Calculated properties

gas-phase reaction Si(CH3)3(N(CH3)2) → Si(CH3)3(N(CH2)(CH3)) + H
functional: a collision-limit estimate on CCSD(T)//PBE0-D3(BJ) with Lindemann falloff
remark: not checked against measurements
upper bound on the rate constant as log10(k/s⁻¹), 300 °C, 100 Pa N2: -17.1

gas-phase reaction CH3NC(CH3)NCO → CH3C(N)NCO + CH3
functional: a collision-limit estimate on CCSD(T)//PBE0-D3(BJ) with Lindemann falloff
remark: not checked against measurements
upper bound on the rate constant as log10(k/s⁻¹), 300 °C, 100 Pa N2: -11.2

gas-phase reaction CF3CHO → CF3 + HCO
functional: a collision-limit estimate on ωB97M(2)//PBE0-D3(BJ) with Lindemann falloff
remark: not checked against measurements
upper bound on the rate constant as log10(k/s⁻¹), 300 °C, 100 Pa N2: -13.8

gas-phase reaction TiCpCl3 → TiCpCl2 + Cl
functional: a collision-limit estimate on PBE0-D3(BJ) with Lindemann falloff
remark: not checked against measurements
upper bound on the rate constant as log10(k/s⁻¹), 300 °C, 100 Pa N2: -14.6

gas-phase reaction RuOF → RuF + O
functional: a collision-limit estimate on ωB97M-V//PBE0-D3(BJ) with Lindemann falloff
remark: not checked against measurements; unsure, as CCSD(T) disagrees; a ground state's spin is unsure; spin-orbit coupling is treated only roughly
upper bound on the rate constant as log10(k/s⁻¹), 300 °C, 100 Pa N2: -34.9

the gas-phase reaction AlH2(EtCp) → AlH + EtCpH, EtCpH: 1-ethylcyclopentadiene
functional: transition-state theory on r2SCAN-D4//PBE0-D3(BJ) with Lindemann falloff
remark: the same calculation in ωB97M-V missed its lab check on main-group rates; the saddle lies below the separated products; a bond opens before this saddle, over an unknown barrier
upper bound on the rate constant as log10(k/s⁻¹), 300 °C, 100 Pa N2: -5.1

gas-phase reaction NbCl4 → NbCl3 + Cl
functional: a collision-limit estimate on PBE0-D3(BJ) with Lindemann falloff
remark: not checked against measurements
upper bound on the rate constant as log10(k/s⁻¹), 300 °C, 100 Pa N2: -19.9

gas-phase reaction TiCl3 → TiCl2 + Cl
functional: a collision-limit estimate on ωB97M(2)//PBE0-D3(BJ) with Lindemann falloff
remark: not checked against measurements
upper bound on the rate constant as log10(k/s⁻¹), 300 °C, 100 Pa N2: -25.4

gas-phase reaction MoOF4 → MoOF3 + F
functional: a collision-limit estimate on CCSD(T)//PBE0-D3(BJ) with Lindemann falloff
remark: not checked against measurements
upper bound on the rate constant as log10(k/s⁻¹), 300 °C, 100 Pa N2: -19.9

the gas-phase reaction Ru(Me-amd)2(CO)2 → Ru(Me-amd)(CO)2 + Me-amd, Me-amd: N,N'-dimethylacetamidinate
functional: a collision-limit estimate on ωB97M(2)//PBE0-D3(BJ) with Lindemann falloff
remark: not checked against measurements
upper bound on the rate constant as log10(k/s⁻¹), 300 °C, 100 Pa N2: -8.6

gas-phase reaction SiF(CH3)3 → SiF(CH3)2 + CH3
functional: a collision-limit estimate on ωB97M-V//PBE0-D3(BJ) with Lindemann falloff
remark: not checked against measurements
upper bound on the rate constant as log10(k/s⁻¹), 300 °C, 100 Pa N2: -18.0

gas-phase reaction Cu(hfac)(vtms) → Cu(hfac) + vtms, hfac: hexafluoroacetylacetonate, vtms: vinyltrimethylsilane, SiC5H12
functional: a collision-limit estimate on ωB97M-V//PBE0-D3(BJ) with Lindemann falloff
remark: not checked against measurements
upper bound on the rate constant as log10(k/s⁻¹), 300 °C, 100 Pa N2: 4.4

gas-phase reaction CH2CHNH2 → CH2CHNH + H
functional: a collision-limit estimate on r2SCAN-D4//PBE0-D3(BJ) with Lindemann falloff
remark: not checked against measurements
upper bound on the rate constant as log10(k/s⁻¹), 300 °C, 100 Pa N2: -15.7

the gas-phase reaction Ir(C2H4)2Cp → Ir(C2H4)2 + Cp
functional: a collision-limit estimate on PBE0-D3(BJ) with Lindemann falloff
remark: not checked against measurements
upper bound on the rate constant as log10(k/s⁻¹), 300 °C, 100 Pa N2: -12.2

gas-phase reaction Al(N(CH3)2)(C2H5)2 → Al(C2H5)2 + N(CH3)2
functional: a collision-limit estimate on ωB97M(2)//PBE0-D3(BJ) with Lindemann falloff
remark: not checked against measurements
upper bound on the rate constant as log10(k/s⁻¹), 300 °C, 100 Pa N2: -16.8

gas-phase reaction Cu(hfac)2 → Cu(CF3C(O)CHCO)(hfac) + CF3, hfac: hexafluoroacetylacetonate
functional: a collision-limit estimate on ωB97M-V//PBE0-D3(BJ) with Lindemann falloff
remark: not checked against measurements
upper bound on the rate constant as log10(k/s⁻¹), 300 °C, 100 Pa N2: -6.6